Task: estimate the r2SCAN result for Fe4Ir5Ga (P4/mmm).
Answer: density of states at the Fermi level with spin-orbit coupling 0.29 per eV per atom

Task: estimate the HSE06 result for MgZn2S3 (Imm2).
Answer: calculated lowest direct bandgap 3.70 eV and calculated E_g^SOC 3.68 eV

Q: What does r2SCAN give for K2Be(SO4)2·2H2O (P21/c)?
A: The C44 is 9.7 GPa, the C55 is 11.5 GPa, the C66 is 14.3 GPa, the C15 is 3.4 GPa, the C25 is 1.1 GPa and the C35 is -6.7 GPa.

Task: estimate the r2SCAN+rVV10 result for SbF5 (C2/c).
Answer: avg. Bader vol. (Sb) 8.5 Å3 and avg. Bader vol. (F) 14.9 Å3

Task: estimate the r2SCAN result for the 99Ru Mössbauer parameters of MgNbRu2 (P4/mmm).
Answer: chemical isomer shift of Ru relative to ruthenium metal -0.17 mm/s, electric quadrupole interaction parameter eQV_zz for ruthenium -0.30 mm/s, ruthenium electric field gradient (V_zz) -3.90 ×10²¹ V/m² and quadrupole asymmetry parameter for ruthenium 0.00

Q: What does r2SCAN give for Heusler Co2NbGa?
A: The formation enthalpy is -0.3 eV/atom.

Task: estimate the r2SCAN+U result for Mn2ZrGe4O12 (P4/nbm).
Answer: bulk modulus divided by modulus of rigidity 2.21, compressional wave velocity 6.77 km/s, transverse sound velocity 3.60 km/s, Debye-averaged speed of sound 4.02 km/s, Debye temperature (Θ_D) 523 K and minimal lattice thermal conductivity (k_min) 1.5 W/m-K

Q: What does r2SCAN+U give for Ni2Pd3O8 (C2/m)?
A: The bulk modulus divided by modulus of rigidity is 2.37, the compressional wave velocity is 5.90 km/s, the transverse sound velocity is 3.06 km/s, the Debye-averaged speed of sound is 3.43 km/s, the Debye temperature (Θ_D) is 460 K and the minimal lattice thermal conductivity (k_min) is 1.4 W/m-K.

Task: estimate the r2SCAN result for RuRh2Pt6 (C2/m).
Answer: C11 388 GPa, C12 207 GPa, C13 181 GPa, C22 367 GPa, C23 203 GPa and C33 394 GPa

Q: What does r2SCAN give for Hf5In4Al (P4/mmm)?
A: The avg. Bader vol. (Hf) is 18.5 Å3, the avg. Bader vol. (In) is 24.1 Å3 and the avg. Bader vol. (Al) is 19.3 Å3.

Task: estimate the r2SCAN+rVV10 result for RbCeTeSe (R3m).
Answer: bulk modulus divided by modulus of rigidity 1.72, compressional wave velocity 3.41 km/s, transverse sound velocity 1.95 km/s, Debye-averaged speed of sound 2.17 km/s, Debye temperature (Θ_D) 195 K and minimal lattice thermal conductivity (k_min) 0.37 W/m-K

Q: What does r2SCAN give for RbK3Sb2O5 (Cm)?
A: The formation enthalpy is -1.7 eV/atom.

Q: What does r2SCAN+rVV10 give for CsKCd2P2 (P-3m1)?
A: The hole effective mass in the ab plane is 0.28 mₑ and the c-axis hole effective mass is 7.0 mₑ.

Q: What does r2SCAN give for Pd9AgZn2 (P4/mmm)?
A: The shortest Pd–Pd distance is 2.72 Å, the nearest-neighbour bond length d(Pd–Zn) is 2.72 Å and the nearest-neighbour bond length d(Pd–Ag) is 2.77 Å.

Q: What does r2SCAN give for SrIr2Al2 (P4/nmm)?
A: The nearest-neighbour bond length d(Ir–Al) is 2.47 Å and the nearest-neighbour bond length d(Sr–Ir) is 3.27 Å.

Q: What does r2SCAN give for the 237Np Mössbauer parameters of BiNiNpO6 (P-31c)?
A: The δ(Np) relative to NpAl2 is -80 mm/s.